At the ωB97X-D3(BJ) level, gaseous PF2Br⁻ (doublet, anion of: bromodifluorophosphine) shows a smallest phosphorus–fluorine internuclear separation (central atom to ligand) of 1.606 angstrom, a maximum centre-to-ligand P–F distance of 1.670 angstrom, an internuclear separation R(P–Br) of 2.849 angstrom, a smallest Br–P–F valence angle of 86 degrees, a maximum Br–P–F valence angle of 178 degrees and a F–P–F angle of 92 degrees.